DFT results

NaICl2 [R-3m], neutral I_Na defect, periodic cell with 28 atoms by PBEsol => calculated largest eigenvalue gap in the neighborhood of the Fermi level 1.088 eV, calculated ε(lowest unoccupied) − ε(highest occupied) 0.109 eV
Nb2VMo5 [I4/mmm], Ta substituting for Nb, 12.5% Ta by r2SCAN => lattice constant a 6.329 angstrom, length of lattice vector c 6.332 angstrom, average distance from the dopant site to its 8 nearest neighbors 2.744 angstrom, change in average atomic volume -0.092 %
AuRb2Br4 [P4/mmm] by PBEsol => B_0 11 GPa
Al2InP3 [R3], neutral V_P defect (site 1 of 4), 48-atom cell, chemical potentials of the pure elements by r2SCAN+D3(BJ)-ATM => defect formation enthalpy ΔH_f 5.3 eV
AlZrHf2 [P4/mmm], Pb_Al defect, substitution level 1/8 by WC (remark: doubtful: it includes the strain energy of another functional's geometry) => substitutional energy 0.6 eV
Rh3Cu [I4/mmm], neutral Cu vacancy, 32-atom cell, Cu-rich by PBEsol => defect formation enthalpy ΔH_f 1.7 eV
(101)-oriented Mo2WTa3 surface [P4/mmm], 6.1 Å thick film by r2SCAN => N(E) within ~0.2 eV of E_F 0.781 states/eV per atom
(10-10)-oriented Sc2MgN surface [P63/mmc], 8.3 Å thick film by r2SCAN+rVV10 => N(E) within ~0.2 eV of E_F 0.902 states/eV per atom
Pd6ZrSi4 [P-6m2] by HISS => N(E) within ~0.4 eV of E_F 0.291 states/eV per atom
(10-10)-oriented In3Sb2 surface [P-3m1], 12.7 Å thick film by HSE06 (remark: doubtful) => N(E) within ~0.2 eV of E_F 0.247 states/eV per atom
CrRh3 [P-6m2] by HSE03 => calculated band-gap energy 0.0 eV
Ag6InGa8 [R-3], neutral Ga-on-Ag antisite, 30-atom cell by HISS => N(E) within ~0.4 eV of E_F 0.235 states/eV per atom